Crystal & System & Functional & Remark & Result \\
\hline
substitutional fluorine impurity (F_O) in amorphous InGaZnO$_4$ & original O-site coordination: 1 Ga + 2 Zn at 1.83, 1.93 and 1.96 Å, respectively & DFT-HSE06 & a learned potential made the glass; not checked against measurements; one site in one model; includes a lasting rearrangement of the glass & reaction energy of filling the O vacancy (negative if favourable) (from ½F2, charge 0 when empty and +1 when filled, Fermi level at the conduction band minimum) -4.78 eV; reaction energy of filling the O vacancy (negative if favourable) (from ½F2, charge +2 when empty and +1 when filled, Fermi level at the conduction band minimum) -4.17 eV \\
amorphous gallium zinc oxide (1:5 Ga:Zn) with one O replaced by F & average over sites & HISS & a learned potential made the glass; not checked against measurements & reaction energy of filling the O vacancy (negative if favourable) (from ½F2, charge +2 when empty and +1 when filled, Fermi level at the conduction band minimum) -5.63 eV \\